## cubic Lu2PtPd (space group Fm-3m)
DFT-r2SCAN results
Hill-averaged Poisson ratio: 0.343
longitudinal sound velocity vl (polycrystalline): 3.629 km/s
speed of sound (shear waves, polycrystal): 1.776 km/s
θD from the mean sound velocity: 219.2 K

## cubic magnesium silicide (Mg2Si) (space group Fm-3m), biaxial ε∥ = -1%, (111) plane
DFT-r2SCAN results
E_strain: 1.925 meV atom⁻¹
average in-plane stress (tensile positive): -1.488 GPa

## orthorhombic Al5PAsSb3 (space group Imm2)
SevenNet-l3i5+D3(BJ) (machine-learned potential) results
arithmetic mean of the Voigt and Reuss shear moduli: 24.07 GPa
E_Hill: 64.35 GPa
Hill-averaged Poisson ratio: 0.337
calculated Vickers hardness (empirical relation): 3.634 GPa
longitudinal sound velocity vl (polycrystalline): 5.016 km/s
speed of sound (shear waves, polycrystal): 2.488 km/s

## hexagonal CuCNSe (space group P63mc), lattice parameters set to CuCNS values
r2SCAN+D3(BJ) results
lowest zone-center optical phonon frequency (negative if imaginary): -33.60 cm-1
one-third of the trace of the high-frequency dielectric tensor: 5.133
n∞ (orientational average): 2.266
linear birefringence (e-ray index minus o-ray index): 0.536